First-principles data

We ran r²SCAN with the coupling to phonons on TiNb₂C₃ [C2/m] and found that its electronic heat capacity coefficient γel (r2SCAN functional) is 7.55 mJ/(mol K²).

When BeB₂ [Cmcm] is calculated with r²SCAN with the coupling to phonons, the electronic heat capacity coefficient γel (r2SCAN functional) is 0.66 mJ/(mol K²).